| compound | symmetry | case | method | HSE06 band gap of the underlying bands, including spin–orbit coupling [eV] |
|---|---|---|---|---|
| Ge2TeSe | R3m | temperature: 600, bands: hse06, carriers: holes, doping: 19 | r²SCAN's bands fitted to HSE06's (with spin-orbit coupling) | 0.62 |
| InSCl | P2_1/m | temperature: 300, bands: hse06, carriers: electrons, doping: 19 | r²SCAN's bands fitted to HSE06's (with spin-orbit coupling) | 2.63 |
| LaH3 (lanthanum hydride) | P6_3cm | temperature: 300, bands: hse06, carriers: holes, doping: 19 | r²SCAN's bands fitted to HSE06's (with spin-orbit coupling) | 1.45 |
| LuAgCd3Se5 (lutetium silver cadmium selenide) | P3m1 | temperature: 300, bands: hse06, carriers: electrons, doping: 19 | r²SCAN's bands fitted to HSE06's (with spin-orbit coupling) | 1.44 |
| In3AsTe3 | R3m | temperature: 300, bands: hse06, carriers: holes, doping: 19 | r²SCAN's bands fitted to HSE06's (with spin-orbit coupling) | 1.31 |
| Ga2GeI2 | I-4m2 | temperature: 300, bands: hse06, carriers: holes, doping: 19 | r²SCAN's bands fitted to HSE06's (with spin-orbit coupling) | 1.50 |
| RbSnSiH | P3m1 | temperature: 300, bands: hse06, carriers: electrons, doping: 19 | r²SCAN's bands fitted to HSE06's (with spin-orbit coupling) | 1.47 |
| CsICl2 | R-3m | temperature: 300, bands: hse06, carriers: holes, doping: 19 | r²SCAN's bands fitted to HSE06's (with spin-orbit coupling) | 3.17 |
| In3SbTe3 | R3m | temperature: 300, bands: hse06, carriers: holes, doping: 19 | r²SCAN's bands fitted to HSE06's (with spin-orbit coupling) | 0.93 |
| Ba2ZnS3 (barium zinc sulfide) | Pnma | temperature: 300, bands: hse06, carriers: holes, doping: 19 | r²SCAN's bands fitted to HSE06's (with spin-orbit coupling) | 2.91 |
| sulvanite Cu3NbS4 | P-43m | temperature: 600, bands: hse06, carriers: electrons, doping: 21 | r²SCAN's bands fitted to HSE06's (with spin-orbit coupling) | 2.59 |
| InTiSbO6 | P4_2nm | temperature: 300, bands: hse06, carriers: holes, doping: 19 | r²SCAN's bands fitted to HSE06's (with spin-orbit coupling) | 3.75 |
| LiRhSeS | P3m1 | temperature: 300, bands: hse06, carriers: holes, doping: 19 | r²SCAN's bands fitted to HSE06's (with spin-orbit coupling) | 1.63 |
| gamma-Ca2GeO4 | - | - | r²SCAN's bands fitted to HSE06's (with spin-orbit coupling) | 5.46 |
| K6MgO4 (potassium magnesium oxide) | P6_3mc | - | r²SCAN's bands fitted to HSE06's (with spin-orbit coupling) | 3.15 |
| BeO (beryllium oxide) | Pbca | temperature: 300, bands: hse06, carriers: holes, doping: 19 | r²SCAN's bands fitted to HSE06's (with spin-orbit coupling) | 9.19 |